Calculated properties

Within DFT-PBEsol, a (110)-oriented surface of MgLaYAg (P4mm) (5.3 Å thick film) is found to have a work function of 3.6 eV.
Within DD-r²SCANH, HfSn4S2Se8 (P3m1) is found to have a computed widest gap near the Fermi level of 1.343 eV and a computed gap between filled and empty levels of 1.343 eV.
Within HISS, the (100) surface of Mg4NiO5 (C2/m) (8.6 Å film) is found to have a largest spin moment on one atom of 1.707 μB.
Co substituting for Zn in ZnWO4 (P2/c) (1 in 8) was studied in DFT-r2SCAN, where its substitution energy equals 0.9 eV.
A (110)-oriented surface of Tl4ZrTe4 (C2/m) (16.2 Å thick film) was studied in DFT-PBEsol, where its surface energy equals 0.3 J/m2.
Within PBEsol+DMFT, neutral H_i in CuZrBr6 (C2) (calculated in a cell of 32 atoms) is found to have a largest lasting moment of a d shell in the paramagnet of 0.002 μB and a largest instantaneous moment of a d shell of 0.129 μB.
PbTiAlSnO6 (Pm) was studied in DFT-HSE06, where its density of states within about 0.4 eV of the Fermi level equals 0.151 states/eV per atom.
Within r²SCAN+SOC, the (110) surface of Ti2WRu (P4/mmm) (8.7 Å film) is found to have a density of states within about 0.2 eV of the Fermi level of 1.165 states/eV per atom.